Calculated properties

rev-vdW-DF2 predicts that Ni-terminated δ-Ni2Si(100) (axes b < a < c) with adsorbed cyclo[C(CH2CH3)CH2CH2CH2CH] has a zero-point energy change on adsorption of -0.02 eV, a net Bader charge on the adsorbate of -0.07 e, a work function change on adsorption (one adsorbate per 1.05 nm²) of -0.91 eV and a highest harmonic wavenumber of the adsorbate of 3067 cm-1.
LAK on r²SCAN geometries gives an O atom (neighbours Zn at 1.87 Å (which has 3 O), Zn at 1.93 Å (3 O), Zn at 2.00 Å (4 O); 3.11 Å from the defect) at an O vacancy (charge +1; the missing O was bonded to 4 Zn; nearest metals Zn at 1.9 Å, Zn at 1.9 Å, Zn at 2.0 Å, Zn at 2.1 Å and Zn at 3.5 Å) in amorphous InZnO_x (In/Zn = 1/5) (remark: not checked against measurements; a learned potential made the glass; it may ionize in a larger cell; this form is never the stable one in HSE06) an isotropic ¹⁷O hyperfine coupling of -60.0 MHz, a principal ¹⁷O hyperfine value (smallest in size) of -49.8 MHz, a principal ¹⁷O hyperfine value (middle in size) of -50.1 MHz and a principal ¹⁷O hyperfine value (largest in size) of -80.1 MHz.
r²SCAN ΔSCF on r²SCAN+rVV10 geometries gives a Cl atom (bonded to Hf, and to Al of the surface; Cl-Hf 2.56 Å, Cl-surface Al 2.29 Å) of intact adsorbed HfCl4 on Al2O3(0001) (α phase, clean surface) (adsorption density 0.73 nm⁻²) (remark: not checked against measurements; at best metastable, as a reacted form is lower) a core-level Cl 2p3/2 binding-energy shift (relative to Cl bonded to Hf in gaseous HfCl4) of -0.98 eV, an initial-state part of the Cl 2p3/2 shift (relative to Cl bonded to Hf in gaseous HfCl4) of -0.14 eV and a final-state (screening) part of the Cl 2p3/2 shift (relative to Cl bonded to Hf in gaseous HfCl4) of -0.84 eV.
ωB97X-D3(BJ) predicts that gaseous Sb(NMe2) (name: (dimethylamido)antimony) (remark: a ground state's spin is unsure) has a zero-point energy of 2.218 eV.
DFT-r2SCAN gives an O atom (bonded to 2 Ga and 1 Zn; 3.15 Å from the defect) at interstitial H (charge -1; as H on metal; nearest metals Ga at 1.6 Å, Zn at 1.8 Å, Zn at 2.9 Å, Zn at 3.2 Å and Zn at 3.3 Å) in amorphous InGaZnO4 (remark: not checked against measurements; a learned potential made the glass; the structure isn't a minimum in HSE06; usually not the lowest form at this charge; without the cell's charged background, about 0.2 eV higher per unit of positive charge; with the core hole its sign may differ) an initial-state O 1s binding-energy shift (relative to its element's mean in the defect-free film) of -0.32 eV and an initial-state O 1s binding-energy shift (relative to the same atom without the defect) of -0.04 eV.
DFT-r2SCAN gives F interstitial solute at the Sigma 3 (111) symmetric tilt grain boundary with [1-10] tilt axis in CsCl-type RhAl (ground-state solute position, one solute per 0.61 nm² of boundary) a shortest F-Al distance from the solute of 1.78 Å and a Voronoi volume of the F solute of 12.0 Å³.
DFT-r2SCAN predicts that an In atom (bonded to 5 O; 3.19 Å from the defect) at an O vacancy (charge +2; the missing O was bonded to 2 In and 1 Ga; nearest metals In at 2.4 Å, In at 2.5 Å, Ga at 3.0 Å, In at 3.2 Å and Ga at 3.4 Å) in amorphous InGaO_x (In/Ga = 3/1) (remark: such values missed their lab check, which had only other elements; a learned potential made the glass) has a quadrupole coupling C_Q of ¹¹⁵In of 233 MHz and a field-gradient asymmetry η of 0.49.
rev-vdW-DF2 gives BCl3 on an initially clean (110) surface of NiAl (adsorbed as the whole molecule, 1.08 per square nanometre) (remark: the same calculation in r2SCAN+rVV10 missed its lab check) an adsorption energy (negative if bound) of -0.62 eV.
r²SCAN ΔSCF on r²SCAN+rVV10 geometries gives a Ti atom (bonded to 4 I, and to 2 O of the surface) of intact adsorbed TiI4 on amorphous SiO2 surface with OH at an areal density of 4.1 nm⁻² (adsorption density 0.69 nm⁻²) (remark: its lab check passed, but had no case like this; one small patch, and a learned potential made the glass; the surface is metastable, as it has a lower form; its calibration, in a metal, may not carry over; less sure for a transition metal in a compound) a core-level Ti 2p3/2 binding energy (from the vacuum level of the adsorbate-free surface, calibrated to one measured line) of 462.46 eV.
scalar-relativistic ωB97M-V predicts that an isolated Al⁰–Cl⁰ atom pair (lowest-energy state found, classical scattering from the repulsive branch, as a function of c.m. collision energy) (remark: not checked against measurements) has a momentum-transfer cross section (at 100 eV) of 3.03 Å², a momentum-transfer cross section (at 300 eV) of 1.58 Å², a momentum-transfer cross section (at 1000 eV) of 0.718 Å² and a momentum-transfer cross section (at 3000 eV) of 0.293 Å².
r²SCAN+rVV10 predicts that the reaction SiMe3(NHSiMe3) → C6H18NSi2* + H* (by C-H scission, with the H going to the surface's N; SiMe3(NHSiMe3) = hexamethyldisilazane) on clean TiN(100) (in-plane cell area 1.16 nm²) (remark: this method missed its lab check on barriers) has an activation barrier (from the adsorbed state) of 1.08 eV and a transition-state energy (relative to the separated reactants) of 0.08 eV.
r²SCAN+rVV10 predicts that Ga-doped monoclinic Hf0.5Zr0.5O2 (P21/c) with Ga on 12.5% of cation sites and charge-compensating vacancies on 3.12% of O sites (coherent with the (001) plane of the polar phase at -2% biaxial strain, in its own most stable orientation, one SQS supercell (Hf14Zr14Ga4O62)) has a mean Born effective charge of Ga of 3.49 e, a mean Born effective charge of Hf of 5.11 e, a mean Born effective charge of Zr of 5.17 e and a mean Born effective charge of O of -2.55 e.
r²SCAN+rVV10 predicts that the reaction Zr* + 4 F* + 3 Hhfac(g) → Zr vacancy + ZrF(hfac)3(g) + 3 HF(g) at a top Zr atom (originally bonded to 6 F) on (-111) face of β-ZrF4 (1.80 nm² slab cell) (remark: this method missed its lab check on which materials etch) has an overall reaction energy per atom removed of 2.23 eV.
r²SCAN with half a core hole predicts that an O atom (of a hydroxyl; neighbours Ga at 1.92 Å (which has 4 O), Zn at 2.09 Å (4 O), Zn at 2.14 Å (4 O); H at 1.004 Å; 1.0 Å from the defect) at interstitial H (charge +1; as a hydroxyl; nearest metals Ga at 2.5 Å, Zn at 2.5 Å, Zn at 2.5 Å, Zn at 2.6 Å and Zn at 2.9 Å) in amorphous indium gallium zinc oxide with an atomic ratio of In:Ga:Zn = 1:1:4 (remark: such values missed their lab check; a learned potential made the glass) has a shift of the onset of the O K-edge absorption (relative to the same atom without the defect) of 1.97 eV and a shift of the centroid of the O K-edge absorption (relative to the same atom without the defect) of 1.20 eV.
r²SCAN+rVV10 gives w-GaN:Sc with Sc at 41.7% of cation sites, located in every other (0001) cation plane (lowest unconstrained ferroelectric switching pathway identified for 48 f.u., Ga28Sc20N48 supercell, zero external stress) (remark: not checked against measurements) a switching barrier of 76.0 meV per formula unit.
LDA on r²SCAN+rVV10 geometries predicts that the 180° domain wall on (21-30) in wurtzite Ga0.565Sc0.435N (an IDB* with a kink every 2½ cells, whose step moves those kinks, one random arrangement of 216 sites) (remark: not checked against measurements) has a wall energy of 212 mJ/m².
r²SCAN+rVV10//rev-vdW-DF2 gives WH2Cp adsorbed on W(110) (remark: the same calculation in rev-vdW-DF2 missed its lab check) a formation energy (against W(s), CH4(g) and H2(g)) of 3.68 eV.
CCSD(T)//PBE0-D3(BJ) gives the gas-phase reaction Ru(EtCp)(dmpd) + NH3 → Ru(EtCp)(NH2) + Hdmpd (dmpd: 2,4-dimethylpentadienyl) (remark: not checked against measurements) a reaction enthalpy at 298 K of 228.6 kJ/mol.
scalar-relativistic r²SCAN predicts that the Ca + Ca system (two neutral atoms in free space) (collision: head-on, energy: CM frame, electronic state: lowest found) (remark: not checked against measurements) has a distance of closest approach (at 1000 eV) of 0.4778 Å and a distance of closest approach (at 3000 eV) of 0.3123 Å.
PBE0-D3(BJ)//ωB97X-D3(BJ) predicts that the gas-phase DEA reaction C2F5I + e⁻ → CF3CFI⁻ + F (parent molecule: pentafluoroiodoethane) (remark: not checked against measurements) has a thermochemical threshold energy at 0 K of 2.65 eV.
optB88-vdW//rev-vdW-DF2 predicts that the reaction Cu(acac)2* → Cu(CH3C(O)CHC(CH2)O)(acac)* + H* on Al-terminated θ-CuAl2(001) precovered with 1.6 acac per nm² (1.83 nm² cell, acac: acetylacetonate) (remark: the same calculation in rev-vdW-DF2 missed its lab check on clean surfaces' barriers; the surface itself rearranges; the layer rearranges into a higher form than its reference, and a lower one may exist) has an energy of the transition state relative to the gas-phase reactant of -3.48 eV and an energy of the transition state less that on the clean surface, both relative to the gas of 0.31 eV.
r²SCAN+rVV10 predicts that Sc substituting for Al paired with an N vacancy at the 180° domain wall on (21-30) in wurtzite AlN (kinked IDB*, kink spacing 2½ cells, migrating by kink motion, charge state +1, defect at fractional coordinates (0.333, 0.667, 0) and (0.667, 0.333, 0) of the nonpolar parent cell, one defect per 82 Å² of wall) has a shortest bond of Sc (at its best place at the wall) of 2.01 Å, a Bader charge of Sc (at its best place at the wall) of 1.79 e, a shortest bond of Sc (in its preferred domain) of 2.02 Å and a Bader charge of Sc (in its preferred domain) of 1.79 e.
PBEsol ΔSCF on HSE06 geometries gives an Al atom (bonded to 4 O at 1.74 to 1.82 Å; 4.8 Å from the defect's centre; 0.3 Å into the amorphous In3GaZn2O8 from the interface) at an O vacancy with added NH (charge +3; spin moment 1 μB; 1.0 Å into the amorphous In3GaZn2O8 from the interface) in a stack of amorphous Al2O3 on amorphous In3GaZn2O8 (remark: atoms' shifts narrowly missed their lab check; one small model of the interface; includes a wider rearrangement of the stack; atoms move off their sites; the frozen core made Al's shifts 12% off in test molecules; includes this model's interface dipole) an initial-state part of the Al 2p shift (relative to the mean line inside the amorphous Al2O3 without the defect) of 0.23 eV and a final-state (screening) part of the Al 2p shift (relative to the mean line inside the amorphous Al2O3 without the defect) of -0.14 eV.
BEEF-vdW on rescaled rev-vdW-DF2 geometries gives Mo in place of one Ti atom 1.3 Å below the Al-terminated γ-TiAl(110) surface (indices of the four-atom cell) (remark: the same calculation in rev-vdW-DF2 missed its lab check on pure metals) a substitution energy (Mo taken from solid Mo, Ti returned to solid Ti) of 0.31 eV and a segregation energy (from the like site 4.2 Å deep, negative if this site is favored) of 0.03 eV.